Simulation summary

Crystal	Symmetry	Case	Theory	Remark	Eem for electron capture at q = +1 (vertical, if radiative) [eV]	E_opt (vertical), electron photoionization to the conduction band from charge 0 [eV]	Vertical emission energy for radiative capture of a hole by the defect in charge state 0 [eV]	Vertical photoionization energy for hole emission from charge state +1 [eV]
α-quartz silicon(IV) oxide	P3221, trigonal	complex formed by S on the O site and an O monovacancy, total magnetization (μB): 1 for q = +1, 0 for q = 0, metastable minimum for q = 0	DD-r2SCAN	one charge is never the lowest (negative U); such values missed their lab check	2.24	5.31	5.27	8.34